Simulation summary

crystal & system & theory & result \\
\hline
gaseous SnMeBr2⁺ & singlet, cation of: dibromo(methyl)tin & ωB97X-D3(BJ) & Hirshfeld charge on the Sn atom 0.76 e; Hirshfeld charge on the methyl ligand 0.14 e; Hirshfeld charge on each Br atom 0.05 e \\
gaseous Sn(SiH3)2 & name: bis(silyl)tin & ωB97X-D3(BJ) & Hirshfeld charge on the Sn atom 0.19 e; Hirshfeld charge on each silyl ligand -0.10 e \\
gaseous Sn(NMe2)4⁺ & doublet, cation of: tetrakis(dimethylamido)tin (TDMASn) & ωB97X-D3(BJ) & Hirshfeld charge on the Sn atom 0.71 e; least positive Hirshfeld charge on one dimethylamido ligand -0.04 e; most positive Hirshfeld charge on one dimethylamido ligand 0.41 e; Hirshfeld spin population on the Sn atom 0.02; lowest Hirshfeld spin population on one dimethylamido ligand 0.00; highest Hirshfeld spin population on one dimethylamido ligand 0.96 \\
gaseous SnF3Cl & name: chlorotrifluorotin & ωB97X-D3(BJ) & Hirshfeld charge on the Sn atom 0.86 e; Hirshfeld charge on each F atom -0.26 e; Hirshfeld charge on the Cl atom -0.10 e \\
gaseous Sn(OtBu)⁻ & triplet, anion of: (tert-butoxo)tin & ωB97X-D3(BJ) & Hirshfeld charge on the Sn atom -0.48 e; Hirshfeld charge on the tert-butoxo ligand -0.52 e; Hirshfeld spin population on the Sn atom 1.80; Hirshfeld spin population on the tert-butoxo ligand 0.20 \\
gaseous SnF2(OH)2⁻ & doublet, anion of: difluorodihydroxotin & ωB97X-D3(BJ) & Hirshfeld charge on the Sn atom 0.43 e; Hirshfeld charge on each F atom -0.40 e; Hirshfeld charge on each hydroxo ligand -0.31 e; Hirshfeld spin population on the Sn atom 0.63; Hirshfeld spin population on each F atom 0.12; Hirshfeld spin population on each hydroxo ligand 0.07 \\
gaseous SnF4(NH3) & name: amminetetrafluorotin & ωB97X-D3(BJ) & Hirshfeld charge on the Sn atom 0.82 e; least positive Hirshfeld charge on one F atom -0.29 e; most positive Hirshfeld charge on one F atom -0.28 e; Hirshfeld charge on the ammine ligand 0.33 e \\
gaseous SnMeI3 & name: triiodo(methyl)tin & ωB97X-D3(BJ) & Hirshfeld charge on the Sn atom 0.37 e; Hirshfeld charge on the methyl ligand -0.04 e; Hirshfeld charge on each I atom -0.11 e \\
gaseous SnH(OH)3 & name: hydridotrihydroxotin & ωB97X-D3(BJ) & Hirshfeld charge on the Sn atom 0.73 e; Hirshfeld charge on the lone H on the central Sn -0.04 e; Hirshfeld charge on each hydroxo ligand -0.23 e \\
gaseous SnCl4 & name: tin tetrachloride & ωB97X-D3(BJ) & Hirshfeld charge on the Sn atom 0.56 e; Hirshfeld charge on each Cl atom -0.14 e \\
gaseous SnMeBr3 & name: tribromo(methyl)tin & ωB97X-D3(BJ) & Hirshfeld charge on the Sn atom 0.47 e; Hirshfeld charge on the methyl ligand -0.02 e; Hirshfeld charge on each Br atom -0.15 e \\
gaseous Sn(NMe2)3⁺ & singlet, cation of: tris(dimethylamido)tin & ωB97X-D3(BJ) & Hirshfeld charge on the Sn atom 0.82 e; Hirshfeld charge on each dimethylamido ligand 0.06 e \\